{"compound": "MnNbZn6", "space_group": "P4/mmm", "method": "r2SCAN+rVV10", "magnetic moment per atom [μ_B/atom]": 0.33}
{"compound": "Co2Fe2Ni3", "space_group": "Cm", "system": "cell parameters taken from Co2Pd2Ni3", "method": "HISS", "magnetic moment per atom [μ_B/atom]": 1.80}
{"compound": "Cr2ZrTiN4", "space_group": "C2/m", "system": "parallel magnetic moments", "method": "PBEsol", "magnetic moment per atom [μ_B/atom]": 0.51}
{"compound": "Cr2PdTe6", "space_group": "P-31m", "system": "at 2 GPa", "method": "r2SCAN", "magnetic moment per atom [μ_B/atom]": 0.58}
{"compound": "KNiRhCl6", "space_group": "P-31m", "method": "OFR2", "magnetic moment per atom [μ_B/atom]": 0.22}
{"compound": "L12 Mn3Ge", "space_group": "Pm-3m", "system": "+1.6% biaxial (111) strain at constant perpendicular cell length", "method": "r2SCAN", "magnetic moment per atom [μ_B/atom]": 2.39, "experiment": "unstrained Mn3Ge (D0_22, I4/mmm): saturation moment per atom = 0.23 μB (298 K, composition Mn3.4Ge)"}
{"compound": "SrSc2FeO6", "space_group": "R-3", "method": "LDA", "magnetic moment per atom [μ_B/atom]": 0.20}
{"compound": "Sr2RuFeO6", "space_group": "C2/m", "method": "PBEsol", "magnetic moment per atom [μ_B/atom]": 0.57}
{"compound": "CdMnSSe", "space_group": "Pmm2", "method": "r2SCAN", "magnetic moment per atom [μ_B/atom]": 1.25}
{"compound": "TaTiVHfS8", "space_group": "P2/m", "method": "HSE06+D3(BJ)", "magnetic moment per atom [μ_B/atom]": 0.17}
{"compound": "Fe3PdPtNi7", "space_group": "Pmmm", "method": "BLYP", "magnetic moment per atom [μ_B/atom]": 1.17}
{"compound": "RbCrSe2", "space_group": "R-3m", "method": "LDA (VWN)", "magnetic moment per atom [μ_B/atom]": 0.75}